When a surface Mo atom (bonded to 10 Mo, and to 3 C and Co of the adsorbate; 0.5 Å above the adsorbate-free surface's top heavy atom) beside intact adsorbed dicobalt hexacarbonyl tert-butylacetylene on bare Mo(110) (coverage 0.65 per nm²) is calculated with PBEsol ΔSCF on r2SCAN+rVV10 geometries (remark: its lab check passed, but had no case like this; partly dissociated, with a bond stretched by over 18%), the core-level Mo 3d5/2 binding energy (from the Fermi level, calibrated to one measured line) is 227.92 eV and the core-level Mo 3d5/2 binding-energy shift (relative to the substrate's own line) is 0.02 eV.